First-principles data

At the SCAN level, CoNi4AlSi4 (Cmmm) (remark: doubtful: it includes the strain energy of another functional's geometry) shows an energy of mixing from CoNi4Al5 and CoNi4Si5 in the Cmmm structure of -14.55 meV/atom.